First-principles data

CO2 [No. 180] by AM05 -> electron effective mass m* 1.16 m_0
AlB7P8 [Fmm2] by PBE+D3(BJ) -> electron effective mass m* 0.27 m_0
Be2ZnCd3Se6 [P1] by WC -> electron effective mass m* 0.12 m_0
InAuS3 (indium gold sulfide) [No. 9], +1.5% biaxial strain in the (001) plane by GGA-PBEsol -> electron effective mass m* 0.74 m_0
MgF2 (magnesium fluoride) [No. 180] by GGA-PBEsol -> electron effective mass m* 0.69 m_0
ScYAl2O6 [P-3m1] by GGA-PBEsol -> electron effective mass m* 0.42 m_0
WMoSe4 (tungsten molybdenum selenide) [No. 187] by PBE+D3(BJ) -> electron effective mass m* 0.49 m_0
GeSSeSn [No. 6] by GLLB-SC -> electron effective mass m* 0.47 m_0
Sn4Si4Te9S3 [P1] by rVV10 -> electron effective mass m* 0.43 m_0
ScY2Al2N5 [R3m], on the lattice of ScIn2Al2N5 by GGA-PBE -> electron effective mass m* 0.33 m_0
InGaAl2O6 [R3] by GGA-PBEsol -> electron effective mass m* 0.31 m_0
MgCdZnO3 [Cm] by LDA -> electron effective mass m* 0.16 m_0
Li3VO4 [Pmn21] by r²SCAN (remark: doubtful) -> electron effective mass m* 7.78 m_0
NaAuBr2 (sodium gold bromide) [No. 166], at 2 GPa by r²SCAN -> electron effective mass m* 0.27 m_0
Al2AsSb [No. 46] by RPBE -> electron effective mass m* 0.15 m_0
Ge2S3Se5Sn2, sheet by LDA (remark: doubtful: the gap is so narrow that the bands may be inverted) -> electron effective mass m* 0.37 m_0
ScGa2AlO6 (scandium gallium aluminum oxide) [No. 8] by GLLB-SC -> electron effective mass m* 0.39 m_0
BiVC2 (bismuth vanadium carbide) [No. 160] by PBE+D3(BJ) (remark: doubtful: the gap is so narrow that the bands may be inverted) -> electron effective mass m* 0.83 m_0
CdZnS2 (cadmium zinc sulfide) [No. 160], -2.4% uniaxial strain along [0001], other dimensions held by GGA-PBE -> electron effective mass m* 0.15 m_0
PbCl2 (lead chloride), sheet by optB88-vdW -> electron effective mass m* 0.45 m_0
GeSe2Sn [No. 26] by GLLB-SC -> electron effective mass m* 0.27 m_0
cubic CaHfO3 by r²SCAN -> electron effective mass m* 0.52 m_0
tetragonal PbTiO3 [P4mm], at 16 GPa by GGA-PBE (remark: doubtful) -> electron effective mass m* 0.68 m_0
C2HfSi [No. 156] by r²SCAN -> electron effective mass m* 0.62 m_0